BN (F$\bar{4}$3m, #216) by PBE => lattice constant a 3.625 Å [expt.: a = 3.616 Å (cubic, 300 K)]
α-WB (I4$_{1}$/amd, #141) by MS2 => lattice constant a 3.118 Å, c lattice constant 16.829 Å [expt.: a = 3.11, c = 16.92 Å (tetragonal)]